First-principles data

compound & space group & method & atomic volume [Å^3/atom] \\
\hline
PtV2 & No. 69 & HSE06 & 13.7 \\